First-principles data

- Sn interstitial in a-TaB2, optimized from starting points in the largest free-volume pockets, avg. over sites: RPBE on r2SCAN geometries (remark: the same calculation in r2SCAN missed its lab check; a learned potential made the glass; other atoms move most in some hops; single hops understate the barrier to diffusion) barrier of the easiest single hop 2.41 eV, solution energy at the easiest hop's saddle (against bulk Sn) 6.17 eV
- post-reaction complex for the gas-phase ligand metathesis IrF6 + Ga(CH3)3 → Ir(CH3)F5 + Ga(CH3)2F, on the quartet potential energy surface: ωB97X-D3(BJ) Ga-F distance (bond that the reaction forms) 1.76 Å, Ga-F Mayer bond order (bond that the reaction forms) 0.99